Calculated properties

ordered YSe1.5S0.5 (P1) | PBEsol | θD from the mean sound velocity 247.9 K
NiCo4 (Immm), (001) surface, slab thickness = 18.3 Å | MEAM (force field) | surface formation energy 1.91 J/m^2
MgNaRbO2 (C2/c) | PBEsol | lowest ω_opt(Γ) (< 0 if imaginary) 53.68 cm⁻¹
MgCa2S3 (Immm) | rMS-RPBEl | theoretical energy gap 3.08 eV
PbKP (P6_3mc), (11-20) surface, slab thickness = 6.2 Å | HSE06 | average nearest-neighbor distance ⟨dNN⟩ 2.807 Å | vertical distance between the film's topmost and bottommost nuclei 5.022 Å | shortest nearest-neighbor distance 2.580 Å
Ga6InP7 (P1), substitutional Ge on the P site (site 4 of 4), 1/21 substitution | MACE-MPA-0 (machine-learned potential) | ΔE_sub 0.92 eV
monoclinic In2Ge2O7, substitutional Si on the Ge site, with 25% silicon | evGW0@PBEsol | theoretical widest DOS gap near the Fermi level EF 4.376 eV | theoretical energy separation between the highest filled and lowest empty states 4.376 eV; vs measured: undoped In2Ge2O7 (C2/m): band gap 4.43 eV
PdAl4Si (I41/amd), (110) surface, 4.2 Å film | TM | DOS within ~0.2 eV of EF 0.420 states/eV per atom
Ga7P4AsSb2 (Cm), neutral Ga-site vacancy (site 3 of 7), 28-atom supercell, elemental reference states | rMS-RPBEl (remark: doubtful: it includes the strain energy of another functional's geometry) | E_f 2.76 eV
VO2(R), substitutional Se on the O site, with 6.25% selenium | HSE06 | net magnetic moment of the simulation cell (spin only) 6 μB | maximum site-projected spin moment 1.185 μB
ordered RbAsS0.5Se1.5 (P1), substitutional Pb on the As site (site 1 of 2), 1/8 substitution | r2SCAN+rVV10 | theoretical widest DOS gap near the Fermi level EF 1.302 eV | theoretical energy separation between the highest filled and lowest empty states 0.571 eV
orthorhombic NiYO3, (100) surface, slab thickness = 11.0 Å | PET-OMat-S (machine-learned potential) | surface formation energy 1.25 J/m^2
AlCrGaInO6 (R3) | r2SCAN+SOC | theoretical energy gap 2.41 eV
BiYCl6 (C2), substitutional S on the Cl site (site 2 of 3), 1/24 substitution | PBEsol+SOC | net magnetic moment of the simulation cell (spin only) 1.002 μB | maximum site-projected spin moment 0.505 μB | maximum on-site orbital magnetic moment (absolute value) 0.007 μB
HP-Bi2O3, substitutional Pd on the Bi site (5-fold site), with 6.25% palladium | DD-RSH-CAM | theoretical widest DOS gap near the Fermi level EF 2.625 eV | theoretical energy separation between the highest filled and lowest empty states 2.625 eV | net magnetic moment of the simulation cell (spin only) 1 μB | maximum site-projected spin moment 0.581 μB; vs measured: undoped Bi2O3 (α): band gap 2.85 eV (indirect)
Ag2GeS2Se (Cmc2_1), (100) surface, slab thickness = 17.7 Å | r2SCAN+D3(BJ) | electron affinity 4.45 eV
SrNiSi3 (I4mm), Ge substituting for Si (5-fold site), 1 in 27 | r²SCAN | DOS within ~0.4 eV of EF 0.309 states/eV per atom
Rh6SrGeAs3 (P-6m2) | optB88-vdW | DOS within ~0.4 eV of EF 0.472 states/eV per atom
LaGa2Ge2 (P-3m1), (11-20) surface, 4.4 Å film | LDA (remark: doubtful: it includes the strain energy of another functional's geometry) | surface formation energy 0.90 J/m^2
U2PN2 (P-3m1), substitutional As on the P site, 1/6 substitution | PBEsol | DOS within ~0.4 eV of EF 1.757 states/eV per atom | spin polarization ratio near the Fermi energy 29.77 % | net magnetic moment of the simulation cell (spin only) 8.632 μB | maximum site-projected spin moment 0.569 μB
Cr2B (I4/mcm), substitutional Cl on the B site, with 25% chlorine | LDA | DOS within ~0.4 eV of EF 0.919 states/eV per atom
H4Mn2P2SO9 (P1), long dopant–dopant distance | PBEsol+U (remark: not the ground state) | net magnetic moment of the simulation cell (spin only) 16 μB | maximum site-projected spin moment 3.971 μB
SnCaSrO4 (Cmcm) | SevenNet-l3i5 (machine-learned potential) (remark: doubtful: the cell and its end members may not have kept one structure) | ΔE_mix vs. I4/mmm Sr2SnO4 and I4/mmm Ca2SnO4 9.060 meV/atom
stishovite (SiO2) (P4_2/mnm), (001) surface, slab thickness = 9.4 Å | HSE06 | electron affinity 3.36 eV; vs measured: SiO2 (amorphous): electron affinity 0.9 eV (298 K)